First-principles data

Formula  Space group  Functional  Remark  Result  experiment
Al0.25Ga0.75As0.0625Sb0.9375/InAs on GaSb(001)  -  HSE06+SOC  -  conduction band step from Al0.25Ga0.75As0.0625Sb0.9375 to InAs -1.01 eV; valence band step from InAs to Al0.25Ga0.75As0.0625Sb0.9375 0.450 eV; calculated energy gap of Al0.25Ga0.75As0.0625Sb0.9375 0.827 eV; calculated energy gap of InAs 0.263 eV  -
cubic MgAl2O4(110) on an orthorhombic BaTiO3(010) substrate, lattice match 2  -  r2SCAN+rVV10  -  work of interfacial separation 2.70 J m-2; shortest nearest-neighbor distance across the interface 1.84 Å; interface dipole 0.499 eV  -
Pm-3m Ca3PN(100) on Fm-3m CaO(100)  -  r2SCAN+rVV10 with HSE06 band edges  -  valence band step from CaO to Ca3PN 2.80 eV; conduction band step from CaO to Ca3PN -0.889 eV  -
I4/mmm NbGa3(101) on I-42d AgGaTe2(110)  -  r2SCAN+rVV10  this method failed a lab check: work of separation  work of interfacial separation 1.40 J m-2  -
W on ZnS(001)  -  r²SCAN  -  interfacial energy σ 2.02 J m-2  -
Pnma GeS(001) on P42/nmc ZrO2(100)  -  r2SCAN+rVV10 with HSE06 band edges  -  valence band step from ZrO2 to GeS 2.68 eV; conduction band step from ZrO2 to GeS -1.32 eV  -
orthorhombic MnCo2Ga8  Cmmm, no. 65  r²SCAN  -  bulk modulus 91 GPa  -
cubic LaNi2(110) on a rhombohedral Ga7Te10(01-12) substrate  -  r2SCAN+rVV10  this method failed a lab check: work of separation  work of interfacial separation 2.04 J m-2  -
orthorhombic Cs2S3(010) on a cubic Si(110) substrate, lattice match 3  -  r2SCAN+rVV10  -  work of interfacial separation 0.580 J m-2; shortest nearest-neighbor distance across the interface 2.25 Å; interface dipole -3.32 eV  -
Cu(001) on a baddeleyite-type ZrO2(001) substrate  -  r2SCAN+rVV10 with HSE06 band edges  -  barrier height ΦBn 1.18 eV  Cu on ZrO2: Schottky barrier for electrons = 3.25 eV (ALD film on (100) Si, internal photoemission)
AlOCl/BiClTe vdW heterojunction  -  r2SCAN+rVV10 with HSE06 band edges  -  conduction band step from BiClTe to AlOCl 3.02 eV  -
orthorhombic Pt3Ge2(001) contact to orthorhombic Cu3AsS4(010)  -  r2SCAN+rVV10 with HSE06 band edges  this method failed a lab check: a barrier's change between two metals on one substrate  barrier height ΦBn 0.461 eV; barrier height ΦBp 0.508 eV  -
Mo0.75W0.25Se2/HfSe2 vdW heterojunction  -  r2SCAN+rVV10 with HSE06 band edges  this method failed a lab check: barrier for holes  valence band step from Mo0.75W0.25Se2 to HfSe2 -0.318 eV  -
CoSi2 on SiGe(110)  -  r²SCAN  -  interfacial energy σ 1.14 J m-2  -
tetragonal SrTiN2(001) grown on cubic SrO(100)  -  r2SCAN+rVV10 with HSE06 band edges  -  valence band step from SrO to SrTiN2 1.77 eV; conduction band step from SrO to SrTiN2 -1.08 eV  -
monoclinic NiWO4(120) grown on monoclinic TaON(100)  -  r2SCAN+rVV10 with HSE06 band edges  -  valence band step from TaON to NiWO4 0.0565 eV; conduction band step from TaON to NiWO4 0.866 eV  -
cubic Au(100) on a cubic Li3NbO4(100) substrate  -  r2SCAN+rVV10  this method failed a lab check: work of separation  work of interfacial separation 0.737 J m-2  -
Fm-3m Cu(111) on P-1 Ca2V2O7(001)  -  r2SCAN+rVV10 with HSE06 band edges  this method failed a lab check: a barrier's change between two metals on one substrate  barrier height ΦBn 0.800 eV; barrier height ΦBp 3.71 eV  -
P63mc InN(10-10) on P4/nmm SrTiN2(001)  -  r2SCAN+rVV10 with HSE06 band edges  -  valence band step from SrTiN2 to InN -0.542 eV; conduction band step from SrTiN2 to InN -1.77 eV  -
GaS/MoS2 vdW heterojunction  -  r2SCAN+rVV10 with HSE06 band edges  -  conduction band step from MoS2 to GaS 0.641 eV  -
cubic Pt(110) on a cubic CdTe(110) substrate  -  r2SCAN+rVV10  this method failed a lab check: work of separation  work of interfacial separation 2.03 J m-2  -
Sn(100) on a Sn-ended CaSnO3(010) substrate  -  r2SCAN+rVV10 with HSE06 band edges  -  barrier height ΦBn 1.13 eV  -
tetragonal Ti4O5(100) on a hexagonal Ru(10-10) substrate  -  r2SCAN+rVV10  -  work of interfacial separation 3.88 J m-2; shortest nearest-neighbor distance across the interface 2.08 Å; work function of Ti4O5 minus that of Ru -2.33 eV  -
tetragonal CaMoO4(112) on a tetragonal AgYTe2(100) substrate, lattice match 2  -  r2SCAN+rVV10  -  work of interfacial separation 0.729 J m-2; shortest nearest-neighbor distance across the interface 2.23 Å; interface dipole -1.16 eV  -